{"formula": "Li4WO5", "sg": "P-1", "case": "Li interstitial (Li_i)", "xc": "r2SCAN with HSE06 band edges", "remark": "further charges may be stable", "photoluminescence linewidth at room temperature for recombination of a valence-band hole with the defect in charge state 0 [eV]": 0.75}
{"formula": "HgZnS2", "sg": "Cm", "case": "(30-1) surface, ending in Hg2Zn2S3 over S and, on the other side, ending in S over Hg2Zn2S3", "xc": "r2SCAN meta-GGA", "average surface formation energy [J m-2]": 0.39, "average tensile surface stress (τ11 + τ22)/2 [N/m]": 0.2}
{"formula": "1T-Ta2CS2", "sg": "P-3m1", "case": "(0001) surface, ending in S over Ta", "xc": "r2SCAN+rVV10", "cleavage energy [meV Å⁻²]": 26.0, "mean of the two principal surface stresses (tension positive) [N/m]": 0.0}
{"formula": "ZnInGaO4", "sg": "R3m", "xc": "r2SCAN meta-GGA", "V/N [Å3/atom]": 12}